Calculated properties

crystal  space group  case  functional  median mean free path of heat carriers [nm]  median group velocity of heat-carrying phonons [km/s]  median τ of heat-carrying phonons [ps]
Cu3CrSe4  #215  temperature: 300 K  r²SCAN  93  1.6  58
LiSrSb  #62  temperature: 300 K  r2SCAN+rVV10  26  1.9  14
Cd2As3I  #15  temperature: 300 K  r2SCAN+rVV10  49  1.7  30
Sr2Ca3Sb4  #14  temperature: 600 K  r2SCAN+rVV10  8.3  2.1  3.9
BaCaPb  #62  temperature: 300 K  r²SCAN  28  1.3  22
Zr3Te  #82  temperature: 600 K  r²SCAN  18  2.3  7.3
alpha-TaO(PO4)  -  temperature: 600 K  r²SCAN  12  3.1  3.4
Ti4CN3  Pm-3m  at 600 K  r²SCAN  81  5.3  9.5
Ba3ZnNb2O9  #164  temperature: 300 K  r²SCAN  12  2.7  4.6
Ba3Sb2  P-3m1  at 600 K  r2SCAN+rVV10  9.2  1.6  5.0
In4Sb2S9  #165  temperature: 300 K  r²SCAN  12  2.0  5.4
Cr2TiO5  #63  temperature: 600 K  r2SCAN+U  45  4.2  8.4
double perovskite Ba2ErRuO6  -  temperature: 300 K  r²SCAN  15  2.8  7.9
ordered Mg0.25Zn0.75Se  #121  temperature: 300 K  r²SCAN  160  2.2  59
Mg2Ga2Te2S3  #164  temperature: 300 K  r2SCAN+rVV10  30  2.1  15
Zn2Si2SbAs3  #5  temperature: 300 K  r²SCAN  230  2.7  82
orthorhombic Y2TiO5  -  temperature: 600 K  r²SCAN  25  3.6  6.3
NiSi  Pmmn  at 300 K  r²SCAN  24  3.8  5.8
SrGeOSe2  P212121  at 600 K  r²SCAN  4.5  1.6  3.3
Lu2CAt2  #164  temperature: 300 K  r2SCAN+rVV10  20  1.8  12
TiNb3O6  #148  temperature: 600 K  r2SCAN+U  46  3.9  11
BeSnAsP  I212121  at 300 K  r²SCAN  350  2.7  110
CuMo2SbO8  C2/c  at 300 K  r²SCAN  5.4  2.3  2.6
BaPr2Sc2O7  #136  temperature: 600 K  r²SCAN  22  3.0  7.7
Ba2Mg2CuP3  P63/mmc  at 300 K  r²SCAN  11  2.5  7.7
Gd3BiO7  Cmcm  at 300 K  r²SCAN  22  2.7  5.8
Bi5CuS8  #5  temperature: 300 K  r²SCAN  23  1.6  15
Y3In3TiS8  R-3m  at 300 K  r2SCAN+rVV10  2.2  1.7  1.3
Ni3VO4(AsO4)  C2/m  at 600 K  r2SCAN+U  34  3.6  9.5
Sr2ZnBiAs  #36  temperature: 300 K  r2SCAN+rVV10  22  1.8  11
LaIrO3  #62  temperature: 600 K  r²SCAN  10  2.4  3.7
DyAsO4  #141  temperature: 300 K  r²SCAN  52  3.1  16